DFT results

HSE06 on r2SCAN geometries gives an O atom (bonded to 1 In and 2 Ga; 3.15 Å from the defect) at interstitial H (charge +1; as a hydroxyl; nearest metals Ga at 2.4 Å, Zn at 2.4 Å, In at 3.1 Å, Ga at 3.3 Å and Ga at 3.3 Å) in amorphous InGaZnO4 of low density (5.24 g/cm³) (remark: such values missed their lab check; a learned potential made the glass) a ¹⁷O QCC (C_Q) of 5.54 MHz.
HSE06 on r2SCAN geometries predicts that an O atom (bonded to 1 In and 4 Zn; to 4 Zn without the defect; 3.63 Å from the defect) at interstitial H (charge +1; as a hydroxyl; nearest metals In at 2.5 Å, Zn at 2.5 Å, Zn at 2.5 Å, Zn at 2.7 Å and In at 2.8 Å) in non-crystalline In–Ga–Zn oxide with [In]:[Ga]:[Zn] = 1:1:4 (remark: such values missed their lab check; a learned potential made the glass; includes a lasting rearrangement of the glass) has a ¹⁷O QCC (C_Q) of 2.08 MHz.
HSE06 on r2SCAN geometries gives an O atom (bonded to 1 Ga and 3 Zn at 1.89 to 2.07 Å) in non-crystalline In–Ga–Zn oxide with [In]:[Ga]:[Zn] = 1:1:2 (melt-quench model no. 1, without defects) (remark: such values missed their lab check; a learned potential made the glass) a ¹⁷O QCC (C_Q) of -3.19 MHz.
r2SCAN with semicore states gives an O atom (bonded to 3 In and 1 Zn at 1.93 to 2.27 Å) in non-crystalline In–Ga–Zn oxide with [In]:[Ga]:[Zn] = 3:2:1 (melt-quench model no. 2, without defects) (remark: such values missed their lab check; a learned potential made the glass) a ¹⁷O QCC (C_Q) of -1.64 MHz.
LAK on r2SCAN geometries predicts that an O atom (of a hydroxyl; neighbours Ga at 1.97 Å (which has 5 O), Ga at 2.14 Å (5 O), Ga at 2.16 Å (4 O); H at 1.001 Å; 1.0 Å from the defect) at interstitial H (charge -1; as a hydroxyl; nearest metals Ga at 2.6 Å, Ga at 2.6 Å, Ga at 2.8 Å, Ga at 2.8 Å and Ga at 2.9 Å) in Ga₂O₃ in the amorphous phase (remark: such values missed their lab check; a learned potential made the glass; metals trap two of the electrons, and in HSE06 such forms are almost never as stable as charge +1; the sign means little, as η is near 1) has a ¹⁷O QCC (C_Q) of -3.99 MHz and an electric field gradient asymmetry parameter of 0.88.
HSE06 on r2SCAN geometries gives an O atom (bonded to 4 In; 3.29 Å from the defect) at interstitial H (charge -1; as a hydroxyl; nearest metals In at 2.7 Å, In at 2.8 Å, In at 2.9 Å, In at 3.0 Å and In at 3.1 Å) in amorphous In2O3 (remark: such values missed their lab check; a learned potential made the glass; it may ionize in a larger cell; metals trap two of the electrons, and in HSE06 such forms are almost never as stable as charge +1) a ¹⁷O QCC (C_Q) of -2.18 MHz.
r2SCAN predicts that an O atom (bonded to 1 In, 1 Ga and 2 Zn; 3.43 Å from the defect) at an O vacancy holding one H (charge +1; as H on metal; the missing O was bonded to 2 Ga and 1 Zn; nearest metals Ga at 1.8 Å, Zn at 2.3 Å, Ga at 2.3 Å, Zn at 3.1 Å and Ga at 3.1 Å) in amorphous In-Ga-Zn oxide (In:Ga:Zn = 1:3:6) (remark: such values missed their lab check; a learned potential made the glass) has a ¹⁷O QCC (C_Q) of -2.53 MHz and an electric field gradient asymmetry parameter of 0.89.
r2SCAN gives an O atom (bonded to 2 In and 1 Ga at 1.82 to 2.12 Å) in non-crystalline In–Ga–Zn oxide with [In]:[Ga]:[Zn] = 3:1:2 (melt-quench model no. 1, without defects) (remark: such values missed their lab check; a learned potential made the glass) a ¹⁷O QCC (C_Q) of 5.38 MHz and an electric field gradient asymmetry parameter of 0.51.
LAK on r2SCAN geometries predicts that an O atom (bonded to 2 In and 1 Ga; to 3 In and 1 Ga without the defect; 3.62 Å from the defect) at interstitial H (charge -1; as H on metal; nearest metals In at 1.8 Å, In at 2.1 Å, In at 3.1 Å, In at 3.5 Å and In at 3.7 Å) in In-Ga-O in the amorphous phase (In:Ga at. ratio 3:1) (remark: such values missed their lab check; a learned potential made the glass; usually not the lowest form at this charge) has a ¹⁷O QCC (C_Q) of 4.21 MHz.
r2SCAN predicts that an O atom (bonded to 1 In and 3 Ga at 1.86 to 2.30 Å) in non-crystalline In–Ga–Zn oxide with [In]:[Ga]:[Zn] = 1:3:2 (melt-quench model no. 1, without defects) (remark: such values missed their lab check; a learned potential made the glass; the sign means little, as η is near 1) has a ¹⁷O QCC (C_Q) of 2.35 MHz and an electric field gradient asymmetry parameter of 0.97.
HSE06 on r2SCAN geometries predicts that an O atom (bonded to 4 In; 2.85 Å from the defect) at an O vacancy (charge 0; the missing O was bonded to 2 In and 1 Ga; nearest metals Ga at 1.8 Å, In at 2.1 Å, In at 2.6 Å, In at 3.1 Å and In at 3.2 Å) in amorphous In-Ga-Zn oxide (In:Ga:Zn = 10:1:1) (remark: such values missed their lab check; a learned potential made the glass; it may ionize in a larger cell) has a ¹⁷O QCC (C_Q) of 2.63 MHz.
HSE06 on r2SCAN geometries predicts that an O atom (bonded to 4 In; 3.72 Å from the defect) at interstitial H (charge -1; as a hydroxyl; nearest metals In at 2.5 Å, In at 2.7 Å, Zn at 2.8 Å, Zn at 2.8 Å and In at 2.9 Å) in non-crystalline In–Ga–Zn oxide with [In]:[Ga]:[Zn] = 2:1:1 (remark: such values missed their lab check; a learned potential made the glass; the structure isn't a minimum in HSE06; metals trap two of the electrons, and in HSE06 such forms are almost never as stable as charge +1; includes a lasting rearrangement of the glass) has a ¹⁷O QCC (C_Q) of -3.01 MHz.